## GaSc2N3 (P-3m1, no. 164)
GGA-PBEsol results
lowest optical phonon at the zone centre (negative if imaginary): 119.3 cm⁻¹
mean electronic relative permittivity: 9.711
long-wavelength refractive index (mean over directions): 3.116

## cadmium tin nitride (CdSnN2) (R3m, no. 160)
GGA-PBEsol results
density of states within about 0.2 eV of the Fermi level: 0.165 states/eV per atom
mean Fermi velocity: 1.892 10⁵ m/s